Crystal, Space group, Functional, Result
BiCoO₄, "I4₁md, tetragonal", r2SCAN+U, mass per unit volume 7.75 g/cm³; decomposition energy ΔE_d (compound minus competing phases) 94 meV per atom
tetragonal CsAgCl₂, -, r2SCAN, mass per unit volume 4.08 g/cm³